ZrGa2 (Cmmm), (511) surface
functional: r2SCAN
surface energy σ: 1.48 J/m^2

Rb2TeSe4 (C2/m)
functional: HSE06 with spin-orbit coupling
Eg,dir − Eg (HSE06+SOC): 0.14 eV
HSE06 band gap reduction due to spin-orbit coupling: 0.04 eV

(11-20)-oriented ScCd3 surface (No. 194)
functional: r2SCAN+rVV10
remark: perhaps lowered by a distortion
surface energy σ: 1.13 J/m^2

Mg3ZnSe4 (No. 121)
functional: r2SCAN
formation energy: -1.30 eV atom⁻¹

TlMoF4 (No. 15)
functional: r2SCAN+U, for its lowest face
surface energy γ: 0.26 J/m^2
ionisation energy (IE) for this crystal face: 5.22 eV

Bi2Si2O7 (No. 12), Al interstitial defect
functional: the study of a defect (r2SCAN, against HSE06's band edges)
ΔHf of the defect at EF = E_VBM + Eg/2 in its most favorable growth limit: 1.68 eV
interstitial formation energy at mid-gap (elemental reference): -3.06 eV

orthorhombic antiperovskite Ca3SiO (No. 62)
functional: r2SCAN
net spin moment: 0.00 μ_B/atom

trirutile Ta2VO6
functional: r2SCAN+U+rVV10
elongation of the equilibrium morphology: 1.22
flatness of the equilibrium crystal shape: 1
relative area of the most exposed facet family in the Wulff construction: 42 %
average surface energy γ_avg of the Wulff particle: 1.59 J/m^2
formation energy ΔEf for a 5 nm crystallite: -2.868 eV atom⁻¹
sphericity of the Wulff shape: 0.93